O-precovered Mo(110) (θ = 0.5 ML, threefold hollows, 2×1 structure), reaction Ru(tmm)(CO)3 → Ru(CO)3* + tmm* (Ru(tmm)(CO)3 = tricarbonyl(trimethylenemethane)ruthenium), 1.12 nm² supercell by r²SCAN+rVV10 (remark: not checked against measurements) → reaction energy before product desorption, relative to the separated reactants, with the surface annealed -1.24 eV
a-HfO2 slab with 6.7 surface OH per nm², reaction Hf(NO3)4 → Hf(NO3)3* + NO3* at a full inhibitor layer of aniline (bound by aniline + OH* → C6H6N* + H2O; 4.2 per nm²), 1.19 nm² supercell by r²SCAN+rVV10 (remark: not checked against measurements; one patch of a glass that a learned potential made; other bonds change too) → energy change of reaction from isolated reactants to adsorbed products 1.15 eV
a-SiO2 slab with 4.1 surface OH per nm², reaction [C8H18O3P]* + Mo(CO)6 → [C8H18O3P]Mo(CO)5* + CO at a full inhibitor layer of octylphosphonic acid (bound by OctPO3H2 + OH* → PC8H18O3* + H2O; 4.1 per nm²), less one molecule per cell,, 1.45 nm² supercell by HSE06-D3(BJ)//r²SCAN+rVV10 (remark: not checked against measurements; one patch of a glass that a learned potential made; the reference layer relaxed to a lower form; the slab has a lower form) → energy change of reaction from isolated reactants to adsorbed products 1.22 eV
W(110), with half a layer of O in threefold hollows (2×1), reaction MoCl5 → MoCl4* + Cl* at a full inhibitor layer of (dimethylamino)trimethylsilane (bound by SiMe3(NMe2) → SiC3H9* + C2H6N*; 1.2 per nm²), less one molecule per cell,, 1.70 nm² cell by r²SCAN+rVV10 (remark: not checked against measurements; other bonds change too) → energy change of reaction from isolated reactants to adsorbed products -4.16 eV
bare TiN(100) surface, reaction Ru(chd)(CO)3 → Ru(chd)(CO)2* + CO* (Ru(chd)(CO)3 = tricarbonyl(1,3-cyclohexadiene)ruthenium) at a full inhibitor layer of ethanol (bound by EtOH → C2H5O* + ½ H2; 6.7 per nm²), less one molecule per cell,, 1.78 nm² supercell by optB88-vdW//r²SCAN+rVV10 (remark: not checked against measurements) → energy change of reaction from isolated reactants to adsorbed products 0.61 eV
bare Cu(111), reaction HfCp2Me2 → Hf(C5H5)2Me* + Me* (HfCp2Me2 = bis(cyclopentadienyl)dimethylhafnium) at a full inhibitor layer of acetic acid (bound by AcOH → C2H3O2* + ½ H2; 6.7 per nm²), less one molecule per cell,, 1.48 nm² cell by r²SCAN+rVV10 (remark: not checked against measurements; the inhibitors move aside, over an unknown barrier) → energy change of reaction from isolated reactants to adsorbed products 0.60 eV
bare Ru(0001), reaction AlH3(NMe3) → AlH2(NMe3)* + H* (AlH3(NMe3) = trihydrido(trimethylamine)aluminium) at a full inhibitor layer of butanethiol (bound by BuSH → C4H9S* + ½ H2; 5.7 per nm²), less one molecule per cell,, 1.57 nm² cell by r²SCAN+rVV10 (remark: not checked against measurements; other bonds change too) → energy change of reaction from isolated reactants to adsorbed products -2.12 eV
OH-terminated a-MoO3 (4.1 OH/nm²) as a model for molybdenum native oxide, reaction [C6H6N]* + Ru(tmm)(CO)3 → [C6H6N]Ru(tmm)(CO)2* + CO (Ru(tmm)(CO)3 = tricarbonyl(trimethylenemethane)ruthenium) at a full inhibitor layer of aniline (bound by aniline + OH* → C6H6N* + H2O; 2.7 per nm²), less one molecule per cell,, 1.46 nm² supercell by rev-vdW-DF2//r²SCAN+rVV10 (remark: not checked against measurements; one patch of a glass that a learned potential made) → energy change of reaction from isolated reactants to adsorbed products 0.78 eV, reaction energy to the fully separated products, referenced to the separated reactants 0.99 eV
a-Al2O3 slab with 7.2 surface OH per nm², reaction C8H11O2Si* + H* → C6H6 + C2H6O2Si* at a full inhibitor layer of trimethoxy(phenyl)silane (bound by SiPh(OMe)3 + H* → SiC8H11O2* + CH4O; 1.8 per nm²), 1.11 nm² supercell by HSE06-D3(BJ)//r²SCAN+rVV10 (remark: r2SCAN+rVV10 missed its lab check on layers' densities and losses; one patch of a glass that a learned potential made; the gaseous product is hardly bound there; the slab has a lower form) → reaction energy to the adsorbed products 1.58 eV